First-principles data

BaMgTe2O7 (Ama2) was studied in r2SCAN meta-GGA, where its Kurtz–Perry effective second-harmonic generation coefficient d_KP equals 2.95 pm/V, its max. d_SHG (all polarizations parallel) equals 7.16 pm/V and its Miller's delta equals 0.140 pm/V.

Ba3CrSn2O9 (C2/m) was studied in r²SCAN+U, where its vibrational Helmholtz free energy at 50 K equals 55 meV atom⁻¹, its vibrational Helmholtz free energy at 100 K equals 54 meV atom⁻¹, its vibrational Helmholtz free energy at 200 K equals 43 meV atom⁻¹, its vibrational Helmholtz free energy at 298 K equals 23 meV atom⁻¹, its vibrational Helmholtz free energy at 600 K equals -74 meV atom⁻¹ and its vibrational Helmholtz free energy at 1000 K equals -261 meV atom⁻¹.

wurtzite-stannite Ag2HgSnSe4 was studied in HSE06 + SOC, where its number density of carriers of each sign without doping at room temperature equals 6.9e+14 cm⁻³, its number density of carriers of each sign without doping at 600 K equals 1.4e+17 cm⁻³ and its number density of carriers of each sign without doping at 900 K equals 1.2e+18 cm⁻³.

Mo3Se2S4 (P-6m2) was studied in r²SCAN+rVV10 and r²SCAN, where its mean LO phonon frequency ω_LO equals 39 meV.

SrMgV(PO4)2 (P-1) was studied in r²SCAN+U, where its Sr-projected mean phonon frequency equals 128 cm^-1, its Mg-projected mean phonon frequency equals 308 cm^-1, its V-projected mean phonon frequency equals 264 cm^-1, its P-projected mean phonon frequency equals 642 cm^-1 and its O-projected mean phonon frequency equals 512 cm^-1.

Within r2SCAN meta-GGA, 2H-molybdenum ditelluride is found to have a one-dimensional root-mean-square displacement of molybdenum at 0 K of 3.4 pm, a one-dimensional root-mean-square displacement of molybdenum at room temperature of 7.6 pm, a one-dimensional root-mean-square displacement of tellurium at 0 K of 3.5 pm and a one-dimensional root-mean-square displacement of tellurium at room temperature of 8.2 pm.

AgCuVO4 (I-4) (T/K = 300) was studied in r2SCAN meta-GGA, where its a-axis lattice thermal conductivity equals 2.4 W m⁻¹ K⁻¹, its κ_lat (b axis) equals 2.4 W m⁻¹ K⁻¹ and its c-axis lattice thermal conductivity equals 0.85 W m⁻¹ K⁻¹.

Within HSE06 + SOC, hole carriers in CaCdGe (P-62m) is found to have a 900 K Seebeck coefficient when doped to 1e+18 carriers per cubic centimeter of -71 μV K⁻¹, a 900 K Seebeck coefficient when doped to 1e+19 carriers per cubic centimeter of -66 μV K⁻¹, a 900 K Seebeck coefficient when doped to 1e+20 carriers per cubic centimeter of -11 μV K⁻¹ and a 900 K Seebeck coefficient when doped to 1e+21 carriers per cubic centimeter of 59 μV K⁻¹.

Cu2GaAlSe4 (I-42m) was studied in r2SCAN meta-GGA, where its average volume per atom equals 21.7 Å3/atom.

Within r2SCAN meta-GGA, NdPdP (P6_3/mmc) is found to have a median phonon energy weighted by contribution to the resistivity at 77 K of 15 meV.

Within HSE06 + SOC, n-type carriers in sodium peroxydisulfate (Na2S2O8) (P-1) (remark: The electrons are so heavy that they may hop rather than move in bands, which the calculation assumes) is found to have a (S²σ/τ)_max at room temperature of 7.5 ×10¹⁰ W/(m K² s), a (S²σ/τ)_max at T = 600 K of 6.0 ×10¹⁰ W/(m K² s) and a (S²σ/τ)_max at T = 900 K of 4.4 ×10¹⁰ W/(m K² s).

CeOs4B4 (P4_2/n) (T/K = 600) was studied in r2SCAN meta-GGA, where its a-axis lattice thermal conductivity equals 5.8 W m⁻¹ K⁻¹, its κ_lat (b axis) equals 5.8 W m⁻¹ K⁻¹ and its c-axis lattice thermal conductivity equals 11 W m⁻¹ K⁻¹.

BaGaWO5 (C2/c) was studied in r²SCAN+U (remark: has imaginary modes), where its minimum phonon frequency (negative if imaginary) equals -290 cm^-1 and its ω_max equals 834 cm^-1.

Within r²SCAN + SOC, hole carriers in SrZrN2 (R-3m) (remark: The undoped crystal's own electrons and holes change the coefficient by 10 μV/K or more up to 10¹⁸ per cm³ at 600 K and up to 10¹⁹ at 900 K, and the second set's often at heavier doping and lower temperature too. Those values, of which some even have their sign reversed, hang on the gap, and on giving electrons and holes the same relaxation time. r2SCAN usually makes a gap too narrow. HSE06 gives these bands a gap of 1.15 eV) is found to have a 600 K Seebeck coefficient when doped to 1e+18 carriers per cubic centimeter of 527 μV K⁻¹, a 600 K Seebeck coefficient when doped to 1e+19 carriers per cubic centimeter of 390 μV K⁻¹, a 600 K Seebeck coefficient when doped to 1e+20 carriers per cubic centimeter of 209 μV K⁻¹ and a 600 K Seebeck coefficient when doped to 1e+21 carriers per cubic centimeter of 107 μV K⁻¹.

Within r²SCAN+rVV10, trigonal tellurium (P3_121) is found to have a per-axis rms displacement of Te atoms from equilibrium at 0 K of 0.043 Å.

ordered MoTe1.5Se0.5 (P3m1) was studied in r²SCAN+rVV10 (remark: without LO-TO splitting), where its highest phonon wavenumber at q = 0 (without LO–TO splitting) equals 318 cm^-1.